2-cation-layer free-standing (111) slab of cubic P-43m HfO2, zero adsorbate coverage by LDA on r²SCAN+rVV10 geometries (remark: not checked against measurements) => bulk energy difference ΔE, parent phase minus monoclinic (P21/c) phase 127.7 meV per cation
Ru2Si (Pnma, no. 62) by RPBE//rev-vdW-DF2 => formation energy from the elements -0.38 eV/atom